At the r2SCAN molecular dynamics level, the recoil ejection of H from the surface of H-passivated Si(110) (one H per top Si) with 1.6 per nm² of supplementary H (PKA: outermost H with 1 H–Si bond to the surface, E_PKA = 3.901 eV, direction: outward normal, cell: 1.25 nm², temperature: 0 K, one trajectory) shows a magnetic moment within the H's atomic spheres (at 2.07 fs) of 0.00 μB, a magnetic moment within the H's atomic spheres (at 4.69 fs) of 0.00 μB, a magnetic moment within the H's atomic spheres (at 8.47 fs) of 0.31 μB and a magnetic moment within the H's atomic spheres (at 13.69 fs) of 0.35 μB.